First-principles data

Compound	Symmetry	Case	Theory	Remark	Result
baddeleyite (zirconium(IV) oxide)	-	Cl_O–Ta_Zr, charge -1, spin 1/2, on the O site with 3 Zr at a mean 2.09 Å, about C1 symmetry, nucleus: O with 3 Zr at 2.04 to 2.15 Å, 3.44 Å from the atom with the most spin	DFT-HSE06	this charge is never the stable one	¹⁷O HFC principal value Aii (lowest in magnitude) -2.86 MHz; intermediate-magnitude principal value of the ¹⁷O hyperfine tensor -3.00 MHz; oxygen-17 hyperfine interaction tensor eigenvalue farthest from zero -8.65 MHz; core spin-polarisation contribution to A_iso(¹⁷O) 1.36 MHz
(001)-oriented polar orthorhombic HfO2 (space group Pca2_1) between short-circuited (110)-oriented molybdenum electrodes	-	8 cation planes thick, bcc Mo strained to fit the film, abrupt single-domain model, polarization counted from cubic fluorite, with 1 O added for each outermost cation at its top interface, polarized toward the top interface	TASK on r2SCAN+rVV10 geometries	not checked against measurements	internal electric field along the film normal (positive along the polarization) 0.3 MV/cm
reaction of adsorbed Co(N,N'-dimethylacetamidinate) with adsorbed O to give an adsorbed Co adatom and adsorbed CH3NC(CH3)(O)NCH3 on Co(0001)	-	Me-amd: N,N'-dimethylacetamidinate	rev-vdW-DF2	-	Co-N bond length in the transition state (breaking bond) 3.72 Å; r(C···O) of the newly forming bond in the transition structure 1.66 Å; magnitude of the imaginary frequency at the transition state in the rigid-slab approximation 307 cm^-1; net atomic Bader charges summed over the adsorbate in the transition state -1.36 e; ZPE correction to Ea,fwd -0.06 eV
diamond-cubic germanium	Fd-3m, cubic	Ga_Ge–In_Ge, total magnetization (μB): 1 for q = -1, 0 for q = -2	HISS	the pair isn't bound at some charges; such values missed their lab check	Eem for electron capture at q = -1 (vertical, if radiative) 0.31 eV; vertical photoionization energy for electron emission from charge state -2 0.68 eV; vertical optical emission energy, defect to valence band, charge -2 before capture 0.38 eV; vertical valence-band-to-defect transition energy, initial charge -1 0.75 eV
bare a-InGaZnO4	-	band of the Al-C stretch of CH3 bonded to Al (mixed with the motion of the slab's own bonds; one mode per cell) at the reacting site after the step AlMe2* → AlMe* + Me* (earlier: AlMe3 monomer dissociates at its bond to Me), cell covering 1.2 square nanometres	r2SCAN+rVV10	such values missed their lab check in r2SCAN+rVV10; one small patch, and a learned potential made the glass; the product may have lower forms	harmonic frequency 656 cm^-1
aqueous-phase scission of the titanium–oxygen bond in Ti(OH)3-OTi(OH)3 (a molecular model for TiO2) by the OH⁻ ion	-	microsolvated by 2 additional H2O, c(etchant) = 1 mol/L, bond hydrolysis	LC-ωPBE-D3(BJ)/SMD//B3LYP-D4	this method missed its lab check; the metal has fewer neighbors than in many solids, so may react far more easily than its film; the metal may hold too few waters; ωB97M-V's barriers on metals are below measured ones; forms with a further bridge, which can be much lower, were left out	Δ‡G at 25 °C (greatest increase from the reactants or any preceding local minimum) 36.1 kJ/mol; base-10 logarithm of the per-bond Eyring rate in s⁻¹ at 25 °C and an etchant concentration of 1 mol L⁻¹ 6.5
ferroelectric o-phase (Pca21) Hf0.5Zr0.5O2 (001) layer between two grounded Ti-terminated TiN (111) contacts	-	8 cation planes thick, ordered alloy, rock-salt TiN strained to fit the film, abrupt single-domain model, polarization counted from cubic fluorite, with 1/2 H added for each outermost cation at its top interface	PBEsol on r2SCAN+rVV10 geometries	not checked against measurements; such voltages were far off in lab checks, mostly with the wrong sign	built-in voltage (ΦBn,top − ΦBn,bottom)/q at D = 0 0.49 V
C at the Σ3 (111)[1-10] symmetric tilt grain boundary (coherent twin) in fcc Ir	-	interstitial, 3.12 solute atoms per nm²	DFT-r2SCAN	the solute's site lies off the boundary plane	shortest C-Ir contact 2.02 Å; net Bader charge of the C solute atom -0.66 e; increase in normal expansion over the pure, solute-free grain boundary 0.15 Å
SiCl3/Si-terminated Mo3Si(110) with an O precoverage of 8.9 nm⁻²	-	1.35 nm² of surface per periodic cell	rev-vdW-DF2	the layer has a lower arrangement that the search missed	adsorbate net charge from Bader charge analysis -0.09 e; change in work function due to adsorption 0.16 eV; highest harmonic vibrational frequency of the adsorbate 551 cm^-1
AlCl3 adsorbed on Al-terminated θ-CuAl2(001) precovered with 3.8 (Cp) per nm²	-	1.83 nm² of surface per periodic cell	r2SCAN+rVV10//rev-vdW-DF2	the same calculation in rev-vdW-DF2 missed its lab check on clean surfaces; the surface itself rearranges; the search may have missed a lower arrangement of the layer	adsorption energy E_ads (negative = bound) -1.41 eV
intermediate of H2O2-mediated oxidation of the Si–Ge bond of Si(GeH3)(OH)2–GeH3, a cluster model of SiGe, in water	-	6 further explicit waters, etchant at 1 mol/L, multistep oxidation; at this point: adduct	B3LYP-D4/C-PCM	-	distance between the central Si and the leaving Ge 2.432 Å
amorphous mixed oxide of indium, gallium and zinc in the atomic proportions 1:4:1	-	Zn atom (bonded to 4 O; 3.67 Å from the defect) at an O vacancy (charge +2; the missing O was bonded to 2 In and 1 Ga; nearest metals In at 2.3 Å, Ga at 2.7 Å, In at 2.8 Å, Ga at 3.1 Å and Ga at 3.3 Å)	DFT-r2SCAN	not checked against measurements; a learned potential made the glass; without the cell's charged background, about 0.2 eV higher per unit of positive charge; with the core hole its sign may differ	initial-state Zn 1s core-level binding energy shift relative to the Zn average in the defect-free film -0.04 eV; ΔEB(Zn 1s, initial state) with respect to the same site in the defect-free cell -0.20 eV
the aqueous cleavage of the Si-O bond of Si(OH)2F-OSi(OH)3 (a cluster model of SiO2) by HF	-	2 further explicit waters, etchant at 1 mol/L, associative path	PBE0-D3(BJ)/SMD//B3LYP-D4	this method missed its lab check	relative Gibbs energy of the pre-reactive complex (25 °C, separated reactants as zero) 8.0 kJ/mol; G(TS1) − G(separated reactants) for Si–F bond formation with H transfer at 25 °C 42.0 kJ/mol; ΔG for forming the first intermediate, an adduct, from the separate reactants at 25 °C 30.0 kJ/mol; Gibbs free energy change from the isolated reactants to the second transition state (hydrogen transfer) at 25 °C 39.2 kJ/mol; Gibbs free energy change from the separated reactants to the second intermediate, an adduct, at 25 °C 36.3 kJ/mol; ΔG‡ for Si-O bond cleavage via TS3 measured from the separated reactants at 25 °C 41.3 kJ/mol
wurtzite gallium mononitride	P63mc, hexagonal	Au_i, charge 0, spin 1/2, about C1 symmetry, nucleus: N with 4 Ga at 1.91 to 1.97 Å, 1.91 Å from the atom with the most spin	DD-PBE0 on HSE06 geometries	-	isotropic hyperfine parameter A_iso of ¹⁴N 31.4 MHz; axial part b of the ¹⁴N hyperfine interaction (A∥ = a_iso + 2b) 4.33 MHz; ¹⁴N quadrupole coupling constant e²qQ/h -1.15 MHz; local spin population from Voronoi analysis 0.086 electrons
reaction Ru(CH2CHCHCH2)(PhEt)* → Ru(cyclo[C(CHCH3)CHCHCHCHCH])(CH2CHCHCH2)* + H* on Ru(0001) precovered with 7.5 NH per nm²	-	1.59 nm² cell, PhEt: ethylbenzene	RPBE//rev-vdW-DF2	an adsorbate's ring lies on the surface, and has nearly left its metal; the layer has a lower arrangement that the search missed; the reactant is unbound in this method, so this means little	activation energy (Ea) relative to the adsorbed reactant state 0.77 eV
m-HfO2(-111) surface without adsorbates	-	band of the Hf-Cl stretch of Cl bonded to Hf (one mode per cell) at the reacting site after the step HfCl3* → HfCl2* + Cl* (earlier: HfCl4 dissociates at its bond to Cl), cell covering 1.3 square nanometres	rev-vdW-DF2	not checked against measurements; the product may have lower forms; less sure, as it couples to atoms that were held	IIR per cell (E ⊥ surface) 51 km/mol